## SnO2 glass, reaction Sn-O + H2O → Sn-OH + H-O of one molecule with one Sn-O bond, at the bond with the lowest-energy activated complex found
r2SCAN on r2SCAN+rVV10 geometries results
remark: barely checked against measurements; a learned potential made the glass; probably about 0.2 eV too low, to judge by coupled cluster on molecules; the search is unsure in glasses with a metal; the molecule may have easier ways to react; the attacked bond doesn't fully break
barrier height from the molecule's lowest-energy configuration adjacent to the bond: 0.03 eV

## α-cristobalite SiO2(101) surface with 4.9 single silanol groups/nm², reaction O-Zr(NMe2)(OH)2* + H2O → O-Zr(OH)3* + HNMe2 (co-reactant's ligand exchange; following O-H* + Zr(NMe2)4 → O-Zr(NMe2)3* + HNMe2 and then O-Zr(NMe2)3* + H2O → O-Zr(NMe2)2(OH)* + HNMe2 and then O-Zr(NMe2)2(OH)* + H2O → O-Zr(NMe2)(OH)2* + HNMe2; the grafted Zr is bonded to one O and one OH of the surface), simulation box cross-sectional area: 1.63 nm2
RPBE//r2SCAN+rVV10 results
remark: r2SCAN+rVV10 missed its lab check on barriers
intrinsic activation energy (adsorbed state to transition state): 0.43 eV
transition state energy E_TS referenced to the non-interacting reactants: 0.05 eV
reverse barrier height measured from the adsorbed product state: 0.88 eV
overall activation energy (maximum energy increase from any state to any later state, including desorption): 0.43 eV

## GaN(0001) with 75% of the surface Ga atoms terminated by OH and 25% by H2O, etch step *Ga + *OH + HF(g) + HF(g) → *Ga-F + HF(g) + H2O(g) (HF turning OH into H2O, with a second HF as the proton's relay), periodic surface cell, 1.05 nm² in area
ωB97M-V//r2SCAN+rVV10 results
remark: not checked against measurements; a higher saddle may lie on the way; the polar slab has an unscreened field; the saddle covers only a later part of the step; the saddle may be that of another motion; the surface is metastable, as it has a lower form
activation barrier from an intermediate: 0.38 eV
apparent activation barrier relative to the separated reactants: -0.93 eV
overall energy barrier, desorption included (largest energy rise from any state to any later state): 1.12 eV

## LaF3(0001), ligand transfer F* + NbCl5 → Cl* + NbFCl4, which hands Cl to a top La atom (originally bonded to 9 F), 1.33 nm² cell
HSE06-D3(BJ)//r2SCAN+rVV10 results
remark: r2SCAN+rVV10 missed its lab check on barriers; a higher saddle may lie on the way; a lower path may exist
barrier height measured from the adsorbed state: 0.91 eV
apparent activation barrier relative to the separated reactants: -0.99 eV
activation energy of the reverse reaction, measured from the adsorbed products: 0.19 eV

## Ge(110):F with one F per top Ge, etch step (*Ge)(*GeF)GeF2 + Cl(g) → (*Ge)GeClF2 + *GeF• (Cl• breaking the Ge-Ge chain bond; once the site has reacted with 1 F2), periodic surface cell, 1.36 nm² in area
r2SCAN+rVV10 results
remark: this method missed its lab check on barriers; no saddle was found; semilocal DFT tends to lower or remove radicals' barriers
E_TS − E_IS: 0.00 eV

## (2×1) Si(100) with one hydrogen atom chemisorbed on each atom of the surface dimers, etch step (*Si)2(*SiH)SiF + HF(g) + H2O(g) → (*Si)2SiF2 + *SiH2 + H2O(g) (HF breaking the Si-Si dimer bond, with H2O as the proton's relay; biaxially strained by +2%), simulation box with 1.23 nm² in-plane area
r2SCAN+rVV10 results
remark: this method missed its lab check on barriers; a higher saddle may lie on the way; the saddle covers only part of the step
barrier height ΔE‡ above the adsorbed pre-reaction complex: 1.05 eV

## H-terminated Ge(001)-(2×1), reaction Si3H8(g) + H* → SiH3* + Si2H6(g) (exchange with a surface group; the two bonds swap partners) at a surface Sn atom next to Ge, slab model with a 2.56 nm² lateral cell
RPBE//r2SCAN+rVV10 results
remark: not checked against measurements
ΔE‡ (from the adsorbed state): 1.82 eV
relative energy of the transition state (zero = separated reactants): 2.25 eV
reverse reaction barrier relative to the adsorbed product state: 2.27 eV
overall activation energy, largest rise from any state to a later one, with desorption included: 2.25 eV

## Si0.5Ge0.5(100)-(2×1):H (one H per dimer atom), etch step (*Ge)(*Si)GeF2 + HF(g) + H2O(g) → (*Ge)GeF3 + *SiH + H2O(g) (HF breaking the Ge-Si back bond, with H2O as the proton's relay; once the site has reacted with 1 HF), at the Ge whose 2.39 Å bond ruptures, initially bound to F at 1.75 and 1.77 Å, Si at 2.39 Å and Ge at 2.43 Å, lateral cell area 1.22 nm²
HSE06-D3(BJ)//r2SCAN+rVV10 with a ωB97M-V cluster correction results
remark: r2SCAN+rVV10 missed its lab check on barriers; a lower path may exist; one random arrangement of the alloy
barrier height ΔE‡ above the adsorbed pre-reaction complex: 2.23 eV
transition state energy E_TS referenced to the free reactants: 1.31 eV
activation energy of the reverse reaction starting from the adsorbed products: 1.79 eV